First-principles data

## CoPtSi2 (space group P21)
PBE results
lattice constant a: 4.586 Å
lattice constant b: 4.676 Å
lattice constant c: 4.792 Å
density: 10.03 g/cm³
mean distance to the nearest neighbour: 2.365 Å
β of the conventional cell: 91.52 °

## Nb3 P4 Ta1 (space group C2, monoclinic)
PBEsol results
lattice constant a: 4.692 Å
lattice constant b: 11.28 Å
lattice constant c: 4.692 Å